Simulation summary

[G0W0@ωB97X-D3(BJ)//ωB97X-D3(BJ)] gaseous AsH2(NH2), name: aminoarsine (remark: not checked against measurements): binding energy of occupied level 6 (counted from the highest, with levels of like energy grouped) = 20.1 eV, binding energy of occupied level 7 (counted from the highest, with levels of like energy grouped) = 27.0 eV
[G0W0@ωB97X-D3(BJ)//ωB97X-D3(BJ)] gaseous SiH2(OH2), name: aquadihydridosilicon (remark: not checked against measurements): binding energy of occupied level 6 (counted from the highest, with levels of like energy grouped) = 21.1 eV, binding energy of occupied level 7 (counted from the highest, with levels of like energy grouped) = 34.7 eV
[G0W0@ωB97X-D3(BJ)//ωB97X-D3(BJ)] gaseous CHCl3, name: trichloromethane (remark: not checked against measurements): binding energy of occupied level 6 (counted from the highest, with levels of like energy grouped) = 21.3 eV, binding energy of occupied level 7 (counted from the highest, with levels of like energy grouped) = 25.6 eV, binding energy of occupied level 8 (counted from the highest, with levels of like energy grouped) = 29.2 eV